Calculated properties

PtTeSe3S (P1) by DFT-LDA (remark: doubtful: it includes the strain energy of another functional's geometry) → PtTeSe4–PtTeS4 mixing energy (C2/m endmembers as reference) 1.307 meV/atom
Pt2Te2Se3S5 (P1, triclinic) by DFT-LDA (remark: doubtful: it includes the strain energy of another functional's geometry) → PtTeSe4–PtTeS4 mixing energy (C2/m endmembers as reference) -0.623 meV/atom
PtTeSe2S2 (P1, triclinic) by HSE06+D3(BJ) (remark: doubtful: it includes the strain energy of another functional's geometry) → PtTeSe4–PtTeS4 mixing energy (C2/m endmembers as reference) -0.274 meV/atom
PtTeSeS3 (P-1, triclinic) by B1WC (remark: doubtful: it includes the strain energy of another functional's geometry) → PtTeSe4–PtTeS4 mixing energy (C2/m endmembers as reference) -1.001 meV/atom